## Fe$_{7}$InN$_{2}$ in Fm$\bar{3}$m
DFT-r2SCAN results
remark: doubtful: it includes the strain energy of another functional's geometry
formation enthalpy: 0.03 eV/atom

## Mg$_{3}$Mn$_{3}$Se$_{2}$Te$_{4}$ in P3m1
DFT-HSE06 results
remark: doubtful: it includes the strain energy of another functional's geometry
formation enthalpy: -0.97 eV/atom

## BaCo$_{2}$Ge in P6$_{3}$/mmc
DFT-r2SCAN results
formation enthalpy: -0.19 eV/atom

## C$_{12}$H$_{4}$F$_{4}$Br$_{2}$O$_{2}$ in P$\bar{1}$
HSE06+D3(BJ) results
remark: doubtful: it includes the strain energy of another functional's geometry
formation enthalpy: -0.38 eV/atom